formula & method & remark & association energy for neutral pair from neutral constituents (> 0 is attractive) [eV] \\
\hline
Hf_W–V_S complex in free-standing monolayer 2H-WS$_{2}$ & DFT-HSE06 & not checked against measurements & 0.21 \\
Mo-S vacancy pair on neighboring sites in free-standing single-layer 2H-MoS$_{2}$ & r²SCAN+rVV10 & not checked against measurements & 2.21 \\